- LaAs5 (P21/m), phosphorus-for-arsenic substitution (PAs) (5-fold site), 1 out of 30: N12-SX calculated widest gap near the Fermi level 0.232 eV, calculated gap between filled and empty levels 0.232 eV